Crystal & Space group & Functional & Result \\
\hline
trigonal ZrMo3Fe8 & P3m1 & r2SCAN & average Zr Bader charge 1.50 e; average Mo Bader charge 0.19 e; average Fe Bader charge -0.26 e \\
ScHfZn6 & Amm2 & r2SCAN & heat of formation -0.29 eV/atom \\
LiGdCu2P2 & P-3m1 & r2SCAN & gadolinium site moment 7.01 μB; phosphorus site moment -0.04 μB \\
LiMgCrO4 & Cmcm & r²SCAN+U & electron density-of-states effective mass 9.9 m₀; effective density of states for electrons at T = 300 K 7.8e+20 cm^-3; energy separation to the next conduction band of the same spin 0.02 eV; hole effective mass m_h* 18 m₀; valence band DOS mass 14 m₀; effective density of states in the valence band at 300 K 1.3e+21 cm^-3 \\